Formula  Space group  Theory  Formation energy from the elements [eV atom⁻¹]
BaPt2Cu2Au  Cccm  SG4  -0.29